Simulation summary

- MnRh2 (Pnma): DFT-r2SCAN net magnetization 0.00 μB per atom
- cesium niobium selenide Cs₃NbSe₄ (I4̄3m): DFT-PBE net magnetization 0.00 μB per atom
- intermetallic Gd₂ZnIn (Fm3̄m): DFT-PBE net magnetization 3.71 μB per atom
- Ca₂NiO₆P (Cmc2₁): r2SCAN+U net magnetization 0.00 μB per atom